r2SCAN predicts that monoclinic BaLa2O4(10-1) [#11] has an ionization potential of 3.57 eV.

r2SCAN gives orthorhombic Ca5Au2Tl4 [#55] a formation energy of -0.61 eV/atom.

r2SCAN predicts that monoclinic MnFeAs2 [#12] has a calculated band gap of 0.00 eV.

r2SCAN+rVV10 gives orthorhombic Sc4Sb3Te [#65] a density of 5.56 g/cm³, an energy above competing phases of 8 meV/atom, a cohesive energy of 4.68 eV/atom and a states at Fermi level of 0.29 per eV per atom.

r2SCAN gives tetragonal BaMgGa [#129] a formation energy of -0.37 eV/atom.

r2SCAN, against HSE06's band edges predicts that a copper interstitial (Cu_i) in monoclinic MgZr4O9 [#12] has a defect's donor level, below the conduction-band bottom of 1.49 eV, a defect's deepest level, from the nearer band edge of 2.08 eV and a defect's acceptor level, above the valence-band top of 3.81 eV.

HSE06 gives pyrochlore Pr2Hf2O7 (remark: 4f levels left out) a calculated least direct gap of 5.66 eV.

a fit to the RPA's screening (on r2SCAN's bands) predicts that B8 MgTe has an inverse range of the screening of 1.18 Å⁻¹.

r2SCAN predicts that tetragonal Y19Hf2N23 [#123] (remark: the magnetic order is undecided) has a largest atomic moment of 0.08 μB, a magnetisation of 0.01 T and a size of the spin polarisation at Fermi level of 15 %.

r2SCAN gives hexagonal HfInB [#187] a bulk modulus of 127 GPa.

r2SCAN gives trigonal Fe2Co [#164] a spin polarisation of the current, negative for the minority spin of 79 %, a lowest plasma frequency of any direction of 6.03 eV, a highest plasma frequency of any direction of 6.08 eV, a resistivity times mean free path of 11.0 10⁻¹⁶ Ω m², a resistivity times mean free path, along the best axis of 10.8 10⁻¹⁶ Ω m² and a resistivity times mean free path, along the worst axis of 11.3 10⁻¹⁶ Ω m².

r2SCAN gives cubic TiW2 [#227] a shear modulus of 97 GPa and a Young's modulus of 255 GPa.

r2SCAN predicts that orthorhombic KZnScSeS2 [#36] has a volume of 23.4 Å³/atom.

r2SCAN gives orthorhombic Ag5Ga6O12 [#59] a magnetic moment of 0.00 μB/atom.

the study of a defect (r2SCAN+rVV10, against HSE06's band edges) predicts that a gallium atom occupying a germanium lattice site (Ga_Ge) in monoclinic AgAlGe2S4 [#14] has a dopant's formation energy in mid-gap of 0.99 eV.

r2SCAN predicts that trigonal Sc4Ta2B6N3 [#164] has a magnetic moment of 0.00 μB/atom.

PBEsol predicts that triclinic Sr15AcCr15AtO64 [#1] has a density of 4.45 g/cm³ and an energy above competing phases of 28 meV/atom.

r2SCAN gives triclinic KSc17Se25 [#1] a shear modulus of 16 GPa and a Young's modulus of 39 GPa.

r2SCAN+U gives tetragonal MnVO4 [#109] an overpotential of oxygen evolution of 0.97 V, a free energy of the step from OH to O of 2.20 eV, a free energy of adsorbed OH of 1.35 eV and a distance from 1.6 eV of the free energy of the step from OH to O of 0.60 eV.

r2SCAN+rVV10 gives tetragonal KCa4Co8GaGe7 [#107] (remark: the magnetic order is undecided) a magnetic moment of 0.00 μB/atom.

HSE06 predicts that monoclinic GeNb2Mo2S8 [#14] has a calculated least direct gap of 1.33 eV and a calculated band gap with spin-orbit coupling of 1.29 eV.

r2SCAN gives trigonal KYTh2O6 [#164] a volume of 15.8 Å³/atom.

DD-r2SCANH with spin-orbit coupling predicts that monoclinic TaAsO5 [#5] has a calculated band gap of 6.40 eV.

r2SCAN gives Sc7Ti22TaW3N33 [Cm] a volume of 9.9 Å³/atom.

HSE06 gives monoclinic Mn11CrSe12 [#12] a magnetic moment of 0.04 μB/atom.

HSE06 gives monoclinic Cu2Ga2GeSiS8 [#5] a volume of 20.1 Å³/atom.

r2SCAN gives monoclinic Pb4PtIr3O14 [#12] a bulk modulus of 155 GPa.

r2SCAN+rVV10 gives AgF [P63/mmc] a shear modulus of 14 GPa and a Young's modulus of 39 GPa.

r2SCAN+rVV10 predicts that tetragonal Mg5InAl9Te20(121) [#82] has a surface energy of 0.50 J/m2.

PBEsol gives hexagonal HfN [#194] a density of 14.00 g/cm³, an energy above competing phases of 43 meV/atom and a states at Fermi level of 0.23 per eV per atom. In the lab, HfN (cubic, Fm-3m) shows a density of 13.8 g/cm³ (298 K).

RPBE predicts that CuTe [P-3m1] (remark: on (0001)) has a potential of zero charge in RPBE of 0.15 V and a double layer's capacitance in RPBE of 13.2 μF/cm².

r2SCAN gives a hydrogen interstitial (H_i) in cubic La12Pd24Zn8Ga [#221] a binding energy of one added H atom of 0.61 eV, a volume that one added H atom takes up of -3.3 Å³ and a change of the cell's net moment with one H atom added of 0.00 μB.